## H2O adsorbed on the Ir(211) surface with 1.6 preadsorbed EtCp ligands per nm², surface cell area 1.82 nm²
optB88-vdW//rev-vdW-DF2 results
remark: the same calculation in rev-vdW-DF2 missed its lab check on clean surfaces; the clean surface's cell may differ in width
ΔΔE_ads vs. clean surface (positive = weaker binding): 0.08 eV

## RuO(cymene) adsorbed on Ru(10-15) precovered with 8.9 O per nm², 1.69 nm² cell, cymene: p-cymene
optB88-vdW//rev-vdW-DF2 results
remark: the same calculation in rev-vdW-DF2 missed its lab check on clean surfaces; the layer rearranges into a higher form than its reference, and a lower one may exist; a bond is so stretched that an adsorbate may be little more than its pieces; the layer has a lower arrangement that the search missed; the search may have missed a lower arrangement of the layer; it binds differently on the clean surface
ΔΔE_ads vs. clean surface (positive = weaker binding): 1.25 eV

## HI on Rh(111) in the presence of preadsorbed Cp (1.9 × 10¹⁴ cm⁻²), surface cell area 1.57 nm²
r2SCAN+rVV10//rev-vdW-DF2 results
remark: the same calculation in rev-vdW-DF2 missed its lab check on clean surfaces; an adsorbed state may be short-lived; the clean surface was searched harder than the layer; the slab's lower magnetic state isn't used; the clean surface's cell may differ in width
ΔΔE_ads vs. clean surface (positive = weaker binding): 0.15 eV

## Si3H8 adsorbed on Ni/Si-terminated NiSi(111) precovered with 1.9 dmap per nm², 1.54 nm² cell, dmap: 1-dimethylamino-2-propoxide
rev-vdW-DF2 results
remark: this method missed its lab check on clean surfaces; an adsorbed state may be short-lived; it may split as it lands; the layer has a lower arrangement that the search missed; the clean surface's cell may differ in width
ΔΔE_ads vs. clean surface (positive = weaker binding): -0.03 eV

## CH3 adsorbed on the Mo(321) surface with 1.8 preadsorbed acetylacetonate ligands per nm², 1.67 nm² cell, acac: acetylacetonate
optB88-vdW//rev-vdW-DF2 results
remark: the same calculation in rev-vdW-DF2 missed its lab check on clean surfaces; the layer has a lower arrangement that the search missed; the clean surface's cell may differ in width
ΔΔE_ads vs. clean surface (positive = weaker binding): 0.01 eV

## Si2Cl6 adsorbed on the CH2CHCH2-precovered (2.6 nm⁻²), Co/Si-terminated CoSi(100) surface, surface cell area 1.17 nm²
r2SCAN+rVV10//rev-vdW-DF2 results
remark: the same calculation in rev-vdW-DF2 missed its lab check on clean surfaces; it may split as it lands; an adsorbed state may be short-lived; the slab's lower magnetic state isn't used
ΔΔE_ads vs. clean surface (positive = weaker binding): 0.25 eV